Simulation summary

Formula & Space group & System & Theory & Remark & Result \\
\hline
α-quartz GeO2 & - & Y at the Ge position, q = +2, S = 3/2, approximately C1 symmetry & DD-PBE0 on HSE06 geometries & a lower, rearranged state exists; a state with opposed spins is lower; the ground state is unsure & net spin magnetization summed over all Ge sites -0.03 electrons; net spin magnetization summed over all O sites 3.04 electrons; net spin magnetization summed over all Y sites -0.01 electrons \\
monoclinic ZrO2 & - & Ge at the Zr position adjacent to Y at the Zr position, q = 0, S = 1/2, approximately C1 symmetry & HSE06 & a lower, rearranged state exists & net spin magnetization summed over all Ge sites -0.01 electrons; net spin magnetization summed over all O sites 1.03 electrons; net spin magnetization summed over all Y sites 0.01 electrons; net spin magnetization summed over all Zr sites -0.03 electrons \\
cubic Y2O3 & Ia-3 & Ge at the Y position adjacent to Ge at the Y position, S = 1/2 center of charge +1 and roughly C1 symmetry, on one Y site coordinated by 6 O at 2.28 Å on average and another by 6 O at 2.28 Å on average & HSE06 & this charge is never the stable one & net spin magnetization summed over all Ge sites 0.50 electrons; net spin magnetization summed over all O sites 0.47 electrons; net spin magnetization summed over all Y sites 0.03 electrons \\
zincblende SiGe & - & Se at the Si position, quasi-T_d defect in the ordered alloy, charge q = +1, spin state S = 1/2 & HSE06 & - & net spin magnetization summed over all Ge sites 0.72 electrons; net spin magnetization summed over all Se sites 0.03 electrons; net spin magnetization summed over all Si sites 0.25 electrons \\
bixbyite In2O3 & Ia-3 & Ge on In's site next to Zn on In's site, charge +1, spin 1/2, on the In site with 6 O at a mean 2.18 Å and the In site with 6 O at a mean 2.19 Å, about C1 symmetry & r2SCAN on HSE06 geometries & a lower, rearranged state exists & net spin magnetization summed over all Ge sites 0.00 electrons; net spin magnetization summed over all In sites -0.02 electrons; net spin magnetization summed over all O sites 0.99 electrons; net spin magnetization summed over all Zn sites 0.03 electrons \\